First-principles data

TiSi2 [Cmcm, no. 63], interstitial H diffusion | r2SCAN (remark: not checked against measurements) | migration barrier for diffusion within the (010) plane (without zero-point energy) 0.30 eV | migration barrier for diffusion within the (010) plane (with zero-point energy) 0.25 eV
ZrSi2 [Cmcm, no. 63], interstitial H diffusion | r2SCAN (remark: not checked against measurements) | migration barrier for diffusion within the (010) plane (without zero-point energy) 0.34 eV | migration barrier for diffusion within the (010) plane (with zero-point energy) 0.30 eV